At the r2SCAN level, tetragonal ZnMg2O3 (space group P4/nmm) (+3% uniaxial strain along [100], other dimensions held) shows an avg. NN distance rNN of 2.104 Å, a shortest center-to-vertex distance in the Mg coordination polyhedron of 2.091 Å and a maximum first-shell Mg–neighbour separation r_max of 2.144 Å. At the r2SCAN level, hexagonal ZnCoLa (space group P-6m2) (on the lattice of LaIrZn) shows an avg. NN distance rNN of 2.741 Å and a mean Co-site bond distance (CN = 3) of 2.501 Å.